Calculated properties

| Compound | Symmetry | Method | Remark | Formation energy [eV per atom] |
|---|---|---|---|---|
| Pd₂SiGeS₆ | #8 | LDA | doubtful: it includes the strain energy of another functional's geometry | -0.53 |
| Pt₄Cu₃ | #146 | SevenNet-0 (machine-learned potential) | - | -0.11 |
| CdYAsSe | R3m | LDA | - | -0.75 |
| CaNiBN | #129 | HSE06 | doubtful: it includes the strain energy of another functional's geometry | -0.87 |
| ScCu₃Al₂O₆ | #164 | rev-vdW-DF2 | doubtful: it includes the strain energy of another functional's geometry | -2.31 |
| FeB4 | Pnnm | LDA | doubtful: it includes the strain energy of another functional's geometry | -0.23 |
| MnV₃P₂ | #107 | r2SCAN | - | -0.73 |
| CdScInO₄ | #74 | MACE-MPA-0+D3(BJ) (machine-learned potential) | - | -2.33 |
| PtCuPSe₂ | #36 | HSE06 | - | -0.48 |
| Ta2RuRh | Fm-3m | PBEsol | - | -0.23 |
| CGe₂Si₅ | #25 | LDA | - | 0.23 |
| ScHfZn₄ | #123 | r²SCAN+SOC | - | -0.22 |